| crystal | symmetry | functional | result |
|---|---|---|---|
| Rb2HfBrCl5 | I4mm | r²SCAN+rVV10 | field gradient Vzz (Rb) -0.74 ×10²¹ V/m²; field gradient's asymmetry (Rb) 0.11; quadrupole coupling size (Rb) 2.37 MHz; highest NQR line (Rb) 1.19 MHz; field gradient Vzz (Hf) 5.17 ×10²¹ V/m²; field gradient's asymmetry (Hf) 0.00 |
| Ca3Zn4Ge4 | Immm | r2SCAN | field gradient Vzz (Zn) -2.26 ×10²¹ V/m²; field gradient's asymmetry (Zn) 0.90; quadrupole coupling size (Zn) 6.67 MHz; highest NQR line (Zn) 1.79 MHz |
| Sr3CoIrO6 | C2/c | r²SCAN+U | field gradient Vzz (Co) -4.59 ×10²¹ V/m²; field gradient's asymmetry (Co) 0.27; quadrupole coupling size (Co) 46.6 MHz; highest NQR line (Co) 9.91 MHz |
| BaAgPoF | P4/nmm | r²SCAN+rVV10 | field gradient Vzz (Po) 16.9 ×10²¹ V/m²; field gradient's asymmetry (Po) 0.00; field gradient Vzz (F) -0.66 ×10²¹ V/m²; field gradient's asymmetry (F) 0.00 |
| Ti2Ge | Pnma | r2SCAN | field gradient Vzz (Ge) 6.10 ×10²¹ V/m²; field gradient's asymmetry (Ge) 0.10; quadrupole coupling size (Ge) 28.9 MHz; highest NQR line (Ge) 4.82 MHz |
| EuCl2·2H2O | C2/c | r²SCAN+rVV10 | field gradient Vzz (Eu) 9.09 ×10²¹ V/m²; field gradient's asymmetry (Eu) 0.26; quadrupole coupling size (Eu) 198 MHz; highest NQR line (Eu) 58.8 MHz; field gradient Vzz (O) -12.6 ×10²¹ V/m²; field gradient's asymmetry (O) 0.88 |
| Y3IrO6 | R-3 | r2SCAN | field gradient Vzz (Y) 4.85 ×10²¹ V/m²; field gradient's asymmetry (Y) 0.94 |
| KAcNb6Cl18 | R3 | r²SCAN+rVV10 | field gradient Vzz (K) 0.62 ×10²¹ V/m²; field gradient's asymmetry (K) 0.00; quadrupole coupling size (K) 0.899 MHz; highest NQR line (K) 0.450 MHz; field gradient Vzz (Ac) -0.053 ×10²¹ V/m²; field gradient's asymmetry (Ac) 0.00 |
| FrSb(AsO4)2 | P-3 | r2SCAN | field gradient Vzz (As) -12.8 ×10²¹ V/m²; field gradient's asymmetry (As) 0.00; quadrupole coupling size (As) 96.6 MHz; highest NQR line (As) 48.3 MHz |
| LaNi2In3 | P6/mmm | r2SCAN | field gradient Vzz (Ni) -2.27 ×10²¹ V/m²; field gradient's asymmetry (Ni) 0.54; quadrupole coupling size (Ni) 8.91 MHz; highest NQR line (Ni) 4.66 MHz |
| La4Pb3 | I-43d | r2SCAN | field gradient Vzz (La) -4.26 ×10²¹ V/m²; field gradient's asymmetry (La) 0.00; quadrupole coupling size (La) 21.2 MHz; highest NQR line (La) 4.54 MHz; field gradient Vzz (Pb) 13.7 ×10²¹ V/m²; field gradient's asymmetry (Pb) 0.00 |
| SrLa2In6 | P6/mmm | r2SCAN | field gradient Vzz (Sr) 1.01 ×10²¹ V/m²; field gradient's asymmetry (Sr) 0.00; quadrupole coupling size (Sr) 7.41 MHz; highest NQR line (Sr) 1.24 MHz; field gradient Vzz (La) -1.65 ×10²¹ V/m²; field gradient's asymmetry (La) 0.00 |
| KC4O3SF9 | P-1 | r²SCAN+rVV10 | field gradient Vzz (K) 2.17 ×10²¹ V/m²; field gradient's asymmetry (K) 0.33; quadrupole coupling size (K) 3.17 MHz; highest NQR line (K) 1.61 MHz; field gradient Vzz (S) 2.60 ×10²¹ V/m²; field gradient's asymmetry (S) 0.13 |
| PdAgZn4 | C2/m | r2SCAN | field gradient Vzz (Pd) -1.10 ×10²¹ V/m²; field gradient's asymmetry (Pd) 0.68; quadrupole coupling size (Pd) 17.5 MHz; highest NQR line (Pd) 4.88 MHz; field gradient Vzz (Ag) 3.67 ×10²¹ V/m²; field gradient's asymmetry (Ag) 0.39 |
| CrCoGe | P63/mmc | r2SCAN | field gradient Vzz (Cr) -0.23 ×10²¹ V/m²; field gradient's asymmetry (Cr) 0.00; quadrupole coupling size (Cr) 0.837 MHz; highest NQR line (Cr) 0.419 MHz; field gradient Vzz (Co) 2.11 ×10²¹ V/m²; field gradient's asymmetry (Co) 0.00 |
| (NH4)2CrF5·6H2O | P-3c1 | r²SCAN+U+rVV10 | field gradient Vzz (N) 0.114 ×10²¹ V/m²; field gradient's asymmetry (N) 0.00; quadrupole coupling size (N) 0.056 MHz; highest NQR line (N) 0.042 MHz; field gradient Vzz (Cr) 0.58 ×10²¹ V/m²; field gradient's asymmetry (Cr) 0.00 |
| VOF2 | Cc | r²SCAN+U | field gradient Vzz (V) 1.60 ×10²¹ V/m²; field gradient's asymmetry (V) 0.15; quadrupole coupling size (V) 2.01 MHz; highest NQR line (V) 0.429 MHz; field gradient Vzz (O) -0.87 ×10²¹ V/m²; field gradient's asymmetry (O) 0.16 |
| SrPb2USe6 | R3 | r²SCAN+rVV10 | field gradient Vzz (Sr) 1.95 ×10²¹ V/m²; field gradient's asymmetry (Sr) 0.00; quadrupole coupling size (Sr) 14.3 MHz; highest NQR line (Sr) 2.39 MHz |
| ScMgPd | P-62m | r2SCAN | field gradient Vzz (Sc) 1.03 ×10²¹ V/m²; field gradient's asymmetry (Sc) 0.55; quadrupole coupling size (Sc) 5.50 MHz; highest NQR line (Sc) 1.14 MHz; field gradient Vzz (Mg) 0.36 ×10²¹ V/m²; field gradient's asymmetry (Mg) 0.78 |
| C24H34CoN2O10 | P-1 | r²SCAN+rVV10 | field gradient Vzz (N) -6.94 ×10²¹ V/m²; field gradient's asymmetry (N) 0.15; quadrupole coupling size (N) 3.43 MHz; highest NQR line (N) 2.70 MHz; field gradient Vzz (Co) 12.1 ×10²¹ V/m²; field gradient's asymmetry (Co) 0.68 |
| Ba3MgTiWO9 | P63mc | r2SCAN | field gradient Vzz (Mg) 0.20 ×10²¹ V/m²; field gradient's asymmetry (Mg) 0.00; quadrupole coupling size (Mg) 0.979 MHz; highest NQR line (Mg) 0.294 MHz; field gradient Vzz (Ti) 2.59 ×10²¹ V/m²; field gradient's asymmetry (Ti) 0.00 |
| Hf2NiSi2 | C2/m | r2SCAN | field gradient Vzz (Ni) 2.25 ×10²¹ V/m²; field gradient's asymmetry (Ni) 0.25; quadrupole coupling size (Ni) 8.80 MHz; highest NQR line (Ni) 4.44 MHz |
| InGa6Sn | Amm2 | r2SCAN | field gradient Vzz (In) 4.61 ×10²¹ V/m²; field gradient's asymmetry (In) 0.59; quadrupole coupling size (In) 86.0 MHz; highest NQR line (In) 13.9 MHz; field gradient Vzz (Sn) -9.56 ×10²¹ V/m²; field gradient's asymmetry (Sn) 0.15 |
| YPd4Ga2 | P42/mnm | r2SCAN | field gradient Vzz (Y) 3.48 ×10²¹ V/m²; field gradient's asymmetry (Y) 0.04; field gradient Vzz (Pd) -4.31 ×10²¹ V/m²; field gradient's asymmetry (Pd) 0.14; quadrupole coupling size (Pd) 68.9 MHz; highest NQR line (Pd) 20.6 MHz |